{"compound": "Bi4Sc2Ba3", "space_group": "C2/m, No. 12", "system": "T = 300 K", "method": "r²SCAN+rVV10", "median free path ℓ of the phonons that carry heat [nm]": 13, "median phonon group velocity (heat-carrying modes) [km s⁻¹]": 1.2, "median phonon lifetime (heat-carrying modes) [ps]": 11}
{"compound": "PdMnAsO6", "space_group": "C2/c, No. 15", "system": "T = 300 K", "method": "r²SCAN+U", "median free path ℓ of the phonons that carry heat [nm]": 42, "median phonon group velocity (heat-carrying modes) [km s⁻¹]": 3.8, "median phonon lifetime (heat-carrying modes) [ps]": 9.9}